Simulation summary

According to ωB97M-V/C-PCM//B3LYP-D4, Ti–N bond scission by HCl(aq) in the Ti(OH)3-NHTi(OH)3 cluster model of an oxidized Ti nitride surface (3 additional explicit water molecules, 1 M preassociated etchant, incoming ligand binds to the metal first) (remark: this method missed its lab check; in ωB97M-V/SMD it lies below a neighboring minimum, so is no barrier from that side; includes the metal's uptake of water; the metal may hold too few waters; forms with a further bridge, which can be much lower, were left out) has a free energy of the Ti–Cl bond-forming transition state TS1 relative to the isolated reactants at 25 °C of -67.4 kJ/mol.